First-principles data

Calculations on HfCl4 adsorbed on a full inhibitor layer of acetylacetone (enol) (bound by Hacac + OH* → C5H7O2* + H2O; 3.3 per nm²), less one molecule per cell, on amorphous HfO$_{2}$ surface with an OH density of 6.7 nm⁻² (1.19 nm² cell) with r2SCAN+rVV10 (remark: one patch of a glass that a learned potential made) yield a nearest-neighbour distance from the molecule's Cl to surface Hf of 2.77 Å, a nearest-neighbour distance from the molecule's Hf to surface O of 2.24 Å, a closest approach of the molecule's Hf to any inhibitor O atom of 2.15 Å, a vertical position of the precursor's Hf atom relative to the topmost non-hydrogen atom of the unperturbed layer, positive above of -1.8 Å and a q$_{Bader}$ of the adsorbed molecule of -0.13 e.